r²SCAN+rVV10 predicts that Al grown pseudomorphically on Fe(100) has a misfit strain εm of the film, referenced to its own fcc (100) (tensile positive) of 1.2 %. DFT-r2SCAN gives polar orthorhombic (Pca21) HfO2 ((001) film at +2% biaxial strain, lowest unconstrained path found for polarization reversal in 32 formula units) (remark: not checked against measurements; the path passes a structure below both polar states; its saddle is one of uniform reversal) a switching barrier Eb of 17.7 meV per formula unit. HSE06 ΔSCF on r²SCAN+rVV10 geometries gives a C atom (bonded to 2 H, C and Al; one of 2 alike) of intact adsorbed AlEt3 on am-Al2O3 with a surface F concentration of 7.2 at./nm² (surface coverage 0.90 nm⁻²) (remark: not checked against measurements; one small patch, and a learned potential made the glass; the surface is metastable, as it has a lower form; partly dissociated, with a bond stretched by over 18%; a bond of the surface opens) a C 1s BE shift from C bound to 2 H, C and Al in gas-phase TEAl of 0.31 eV. rev-vdW-DF2 gives the reaction TiBr4* + Al* → TiBr3* + AlBr* on Al-terminated γ-TiAl(110) (remark: this method puts whole depositions too far uphill) a ΔE of reaction with adsorbates at infinite separation of -0.52 eV. HISS gives Zn at the La position in hexagonal lanthana [P-3m1, trigonal] (μ_tot(q = +2) = 3 μB, μ_tot(q = +1) = 2 μB) (remark: the same atoms are lower as another defect; the spin is unsure; such values missed their lab check) a vertical transition energy for radiative electron capture, initial charge state +2 of 3.60 eV. ωB97X-D3(BJ) gives gaseous SeEtF (name: ethylfluoroselenium) a zero point energy (ZPE) of 1.860 eV. rev-vdW-DF2 gives an ordered monolayer of the thiol C8H18S (R-SH → RS* + ½ H2, R = octyl) on bare Rh(111) surface (1-molecule cell, 5.36 molecules/nm²) a gauche defect count of the molecular tails of 0 per cell, a ⟨N_bonds⟩ (molecule–surface) of 3 per molecule and a mean molecule–substrate sulfur–rhodium bond distance of 2.45 angstrom. HSE06 + transition-state theory with a kT/h prefactor predicts that a near-interface Si dangling-bond defect (two Ge neighbors, one O neighbor) in HfO2/SiO2/strained Si0.75Ge0.25(001) (lattice-matched in plane to Si) (0.4 Å into the Si0.75Ge0.25 from interface 4, the lower (001) face of Si0.75Ge0.25 against SiO2, total charge 0, reaction: Si-H → bare Si + H on a nearby anion) (remark: one path at one site in one model; this method missed its lab check) has a base-10 logarithm of the zero-point-corrected forward rate in s⁻¹ at 125 °C of -19.6 and a base-10 logarithm of the zero-point-corrected forward rate in s⁻¹ at 400 °C of -6.1. ωB97M-V//ωB97X-D3(BJ) gives the gas-phase dissociation ZnCl(NiPr2)⁺ → ZnCl⁺ + NiPr2 (remark: not checked against measurements) a dissociation energy at 0 K of 4.37 eV. r²SCAN + T-matrix and Boltzmann transport gives a substitutional Y impurity in diamond (carbon) ([defect] = 1×10²⁰ cm⁻³, q = -1, ignoring scattering from mobile carriers) (remark: this method missed its lab check on dopants that give free carriers) a phonon thermal conductivity at 200 K of 460 W/m-K, a phonon thermal conductivity at 400 K of 377 W/m-K and a phonon thermal conductivity at 600 K of 351 W/m-K. HSE06 on r²SCAN geometries gives an O atom (neighbours In at 2.09 Å (which has 4 O), In at 2.20 Å (6 O), In at 2.28 Å (5 O), In at 2.33 Å (6 O); 3.49 Å from the defect) at an O vacancy (charge +1; the missing O was bonded to 1 In, 1 Ga and 1 Zn; nearest metals Ga at 1.7 Å, In at 2.2 Å, Zn at 3.0 Å, Zn at 3.4 Å and Zn at 3.8 Å) in low-density non-crystalline InGaZnO4 (mass density 5.24 g/cm³) (remark: not checked against measurements; a learned potential made the glass; this form is never the stable one in HSE06) an isotropic component of the ¹⁷O hyperfine tensor of -21.8 MHz, a ¹⁷O hyperfine principal value (smallest in magnitude) of -10.7 MHz, a principal ¹⁷O HFCC (middle in magnitude) of -10.8 MHz and an oxygen-17 principal hyperfine parameter A of largest magnitude of -44.0 MHz. HSE06-D3(BJ)//r²SCAN+rVV10 predicts that an α-cristobalite SiO2(101) slab terminated by single silanols at a coverage of 4.9 nm⁻² (simulation cell cross-section 1.63 nm²) has a highest occupied level of the slab relative to vacuum of -9.17 eV and a lowest unoccupied eigenvalue of the slab, aligned to the vacuum level of -1.40 eV. LAK on r²SCAN geometries predicts that an O atom (neighbours Ga at 2.08 Å (which has 4 O), In at 2.10 Å (5 O), In at 2.14 Å (5 O), In at 2.35 Å (6 O); 2.44 Å from the defect) at an O vacancy holding two H (charge +1; as two H on metals; the missing O was bonded to 1 In, 1 Ga and 1 Zn; nearest metals Zn at 1.7 Å, Ga at 2.0 Å, In at 2.3 Å, Ga at 2.8 Å and Zn at 3.6 Å) in amorphous oxide with a metal composition of In:Ga:Zn = 2:1:1 (remark: a learned potential made the glass; the structure isn't a minimum in HSE06; this form is never the stable one in HSE06) has an integrated s spin density within the atom's PAW sphere of 0.003 electrons and a np↑ − np↓ within the atomic PAW sphere of 0.062 electrons. ωB97X-D3(BJ) predicts that the protonolysis reaction TiF4 + (CH3)3CNH2 → Ti((CH3)3CNH)F3 + HF in the gas phase has a S(products) − S(reactants) at 298 K and 1 bar of -11.6 J/(mol K) and a ΔZPVE from reactants to products of -9.6 kJ/mol. DFT-r2SCAN gives a Ga atom (neighbours O at 1.84, 1.88 and 1.89 Å; nearest metal Ga at 3.13 Å; 1.81 Å from the defect) with the most spin in its sphere at an O vacancy (charge +1; the missing O was bonded to 2 In and 2 Ga; nearest metals Ga at 1.8 Å, In at 2.5 Å, Ga at 2.6 Å, In at 2.8 Å and Ga at 3.4 Å) in amorphous In-Ga mixed oxide with a molar In-to-Ga ratio of 2:1 (remark: a learned potential made the glass; it may ionize in a larger cell; this form is never the stable one in HSE06) an integrated s spin density within the atom's PAW sphere of 0.131 electrons, a np↑ − np↓ within the atomic PAW sphere of 0.111 electrons and a d component of the site-projected spin magnetisation (PAW sphere) of 0.005 electrons. r²SCAN-D4//ωB97X-D3(BJ) gives the gas-phase dissociative ionization e⁻ + C5Me5 → C9H12 (SMILES CC1=C(C)C(C)=C(C)[C]1) + CH3⁺ + 2 e⁻ (parent molecule: pentamethylcyclopentadienyl radical) (remark: not checked against measurements) a thermodynamic threshold (T = 0 K) of 14.34 eV.